DFT results

We ran r²SCAN on the (Si_In + Be_Ga) complex in CuAu-I ordered As₂GaIn ((001) layers occupied alternately by In and Ga (in practice a mostly random solid solution), charge q = 0) (remark: such values missed their lab check; one k-point can split like atoms by about 0.3 eV) and found that its As 3d XPS binding energy shift from the pristine host (initial-state approximation, one atom 4.3 Å away from the defect center) is 0.44 eV.